Formula	System	Theory	Remark	min E_seg vs. substitutional solute in bulk IrAl (E_seg < 0: segregation favored) [eV]
Al-site Mg at the [1-10] symmetric tilt Σ3 (112) grain boundary in CsCl-type IrAl	one impurity atom per 0.88 nm²	RPBE	not checked against measurements	0.07